Calculated properties

Task: estimate the DFT-PBEsol result for orthorhombic SnPbGe5Se5Te2 (Imm2, orthorhombic).
Answer: ΔHf -0.2 eV/atom

Q: What does r2SCAN+D3(BJ)-ATM give for monoclinic InSbS3 (C2/m, monoclinic)?
A: The reciprocal of the direction-averaged inverse hole effective mass is 0.803 m_e.